Relaxed structures from a DFT study of Hf on Zr's site next to interstitial H in ZrO2 (P21/c)

They can include metastable forms, forms that only their symmetry keeps from distorting, and reference structures, such as a clean host or a free molecule. Many lattices were held, and may come from another functional. Learned potentials proposed many of the starting structures, and made any amorphous part.

A supercell with the defect (1 H, 1 Hf, 96 O and 47 Zr atoms, charge +1), relaxed in r2SCAN:
145
Lattice="-4.2917 -10.4497 -5.2508 4.2917 -10.4497 5.2508 -11.1685 5.2249 5.2802" pbc="T T T"
Zr -3.366 -10.23 -3.742
O -4.963 -9.11 -2.735
O -4.467 -11.785 -2.509
O -4.482 -6.573 -2.511
O -2.637 -14.79 -1.812
O -7.79 -9.641 -1.752
O -2.627 -9.557 -1.824
O -2.626 -4.343 -1.819
Zr -5.987 -10.579 -1.555
Zr -6.052 -5.442 -1.513
Zr -3.807 -13.276 -1.095
Zr -8.969 -8.062 -1.08
Zr -3.793 -8.032 -1.092
O -7.189 -12.347 -0.961
O -2.095 -17.406 -0.805
O -2.103 -12.166 -0.797
O -12.397 -6.963 -0.787
O -7.233 -6.979 -0.816
O -2.086 -6.942 -0.793
O -0.239 -19.626 -0.116
O -5.416 -14.392 -0.11
O -0.252 -14.405 -0.114
O -10.546 -9.201 -0.09
O -5.375 -9.154 -0.114
O -0.243 -9.178 -0.114
O -10.544 -3.966 -0.095
O -5.395 -3.951 -0.096
O -0.239 -3.951 -0.119
O -4.983 -11.705 0.113
O -10.064 -6.51 0.135
O -4.909 -6.479 0.124
O -3.078 -13.933 0.82
O -8.219 -8.707 0.832
O -3.052 -8.719 0.818
O -13.36 -3.492 0.819
O -8.215 -3.497 0.833
O -3.054 -3.488 0.813
Zr -1.332 -18.061 1.094
Zr -1.335 -12.842 1.113
Zr -11.642 -7.627 1.129
Zr -6.485 -7.615 1.112
Zr -1.328 -7.617 1.114
Zr -11.637 -2.392 1.121
Zr -6.493 -2.395 1.111
Zr -1.319 -2.384 1.08
Zr -6.479 -12.885 1.168
Zr -4.241 -15.466 1.535
Zr 0.905 -15.458 1.524
Zr -9.402 -10.236 1.534
Zr -4.249 -10.23 1.531
Zr 0.901 -10.235 1.525
Zr -9.414 -5.011 1.543
Zr -4.246 -4.996 1.536
Zr 0.895 -4.999 1.526
Zr -4.242 0.202 1.535
O -2.516 -16.546 1.816
O -7.657 -11.326 1.754
O -2.536 -11.337 1.828
O -12.825 -6.106 1.841
O -7.684 -6.11 1.825
O -2.535 -6.106 1.839
O -7.669 -0.876 1.829
O -2.495 -0.862 1.809
O -5.825 -14.339 2.529
O -0.672 -14.333 2.519
O -10.982 -9.111 2.535
O -5.824 -9.111 2.514
O -0.671 -9.106 2.519
O -10.983 -3.879 2.533
O -5.846 -3.895 2.548
O -0.69 -3.863 2.521
O -5.805 1.333 2.53
O -0.197 -11.792 2.747
O -5.343 -17.025 2.758
O -10.501 -11.79 2.754
O -5.348 -11.806 2.759
O -10.502 -6.572 2.767
O -5.348 -6.569 2.755
O -0.198 -6.564 2.752
O -5.346 -1.379 2.762
O -10.493 -1.343 2.765
O -8.637 -14.793 3.446
O -8.648 -9.587 3.44
O -3.494 -9.568 3.444
O 1.662 -9.569 3.441
O -3.487 -4.282 3.446
O -3.494 -14.803 3.452
O -8.66 -4.357 3.461
O -8.641 0.88 3.453
Zr -6.915 -10.664 3.736
Zr -1.768 -10.665 3.739
Zr -6.95 -5.48 3.741
Zr -1.773 -5.459 3.741
Zr -6.924 -0.218 3.739
Zr -6.919 -15.906 3.752
Zr -12.073 -10.666 3.756
Zr -12.069 -5.438 3.758
H -2.529 -2.672 3.813
Zr -12.065 -0.214 3.751
Zr -9.831 -13.279 4.164
Zr -4.675 -13.286 4.176
Zr 0.476 -13.282 4.153
Zr -9.846 -8.069 4.17
Zr -4.684 -8.057 4.163
Zr 0.472 -8.061 4.158
Hf -4.845 -2.881 4.168
Zr -9.836 -2.831 4.173
Zr -9.831 2.393 4.167
O -8.097 -12.186 4.437
O 2.204 -12.182 4.431
O -2.955 -12.181 4.459
O -8.116 -6.984 4.457
O -2.966 -6.946 4.462
O -8.096 -1.742 4.463
O -6.255 -9.19 5.146
O -1.101 -9.18 5.147
O -6.298 -3.981 5.156
O -10.924 -11.717 5.386
O -5.774 -11.723 5.385
O -0.62 -11.717 5.38
O -10.931 -6.498 5.397
O -5.783 -6.503 5.385
O -0.626 -6.489 5.376
O -10.924 -1.265 5.399
O -5.75 -1.304 5.368
O -10.917 3.961 5.384
O -3.951 -3.476 6.046
O -9.078 -8.73 6.079
O -3.92 -8.721 6.075
O 1.225 -8.713 6.09
O -9.087 -3.486 6.095
O -9.08 1.731 6.087
Zr -7.354 -7.624 6.378
Zr -2.193 -7.627 6.371
Zr -7.372 -2.392 6.391
Zr -5.11 -10.234 6.787
Zr -5.107 -5.016 6.798
O -8.541 -11.339 7.094
O -8.538 -6.104 7.085
O -3.382 -6.107 7.084
O -8.548 -0.876 7.096
O -6.682 -9.109 7.78
O -6.684 -3.881 7.783
O -6.204 -6.569 8.012
Zr -7.777 -5.438 9.001
